DFT results

Q: What does r²SCAN give for Hg2ZnMgS4 (I-42m) (fixed MgCdHg2S4 cell)?
A: The lowest optical phonon at the zone centre (negative if imaginary) is 33.58 cm⁻¹.

Q: What does MACE-MPA-0 (machine-learned potential) give for Ga2Al2As3Sb (Cmm2) (+3% uniaxial strain along [010])?
A: The volume is 25 Å³/atom.